First-principles data

According to r2SCAN+U+rVV10, monoclinic (VO)$_{2}$(SeO$_{3}$)$_{2}$·5H$_{2}$O (space group C2/c, No. 15) has an elastic constant (C11) of 66.3 GPa, an elastic constant (C12) of 22.2 GPa, an elastic constant (C13) of 29.2 GPa, an elastic constant (C22) of 99.8 GPa, an elastic constant (C23) of 22.5 GPa and an elastic constant (C33) of 44.0 GPa.